Computed values

Crystal & Case & Functional & Remark & Result \\
\hline
beta-Ga2O3 & Li–Li complex (Li(Ga)–Li(i)), charge 0, spin 1/2, on the Ga site with 4 O at a mean 1.84 Å, about C1 symmetry, nucleus: O with 2 Ga at 1.88 to 2.00 Å and 1 Li at 1.90 Å, with the most spin & r²SCAN on HSE06 geometries & a lower, rearranged state exists & quadrupolar coupling constant χ of oxygen-17 -10.7 MHz; atomic spin population (Voronoi partitioning) 0.717 electrons \\
amorphous In-Ga-Zn oxide (In:Ga:Zn = 2:1:2) & O vacancy holding one H (charge 0; with one electron trapped on metals) & LAK on r²SCAN geometries & not checked against measurements; a learned potential made the glass; such forms are almost never the stable ones; some sites may ionize in a larger cell; some sites have a separate and much higher structure than the next lower charge's & SD of the complete ESR hyperfine pattern from In, Ga and H (12-site average) 349.8 mT; second-moment width √M2 of the whole EPR spectrum from In, Ga and H hyperfine couplings (lowest of 12 sites) 60.5 mT; standard deviation σ of the entire electron paramagnetic resonance spectrum due to indium, gallium and hydrogen hyperfine splittings, largest of 12 sites 713.5 mT; standard deviation (1σ) across 12 sites of the overall rms ESR linewidth from In, Ga and H hyperfine coupling 236.5 mT \\